- O-atom transfer MoOCl3(g) + CO(g) → MoCl3(g) + CO2(g): ωB97X-D3(BJ) Hirshfeld partial charge on the Mo atom of the first product 0.56 e, interatomic distance R(C-O) of the newly created bond in the second product 1.16 Å, MBO(C–O) for the new bond in the second product 2.11, Hirshfeld atomic charge of C in the second reaction product 0.35 e
- BaTiO3 (space group P4mm), tetragonal perovskite structure, in shear on (010) along [001], other stresses relaxed: r²SCAN (remark: this method missed its lab check; in r2SCAN the structure is unstable, or nearly so, even before it's strained; earlier instabilities weren't tested) theoretical shear strength at the first true-stress peak 9.97 GPa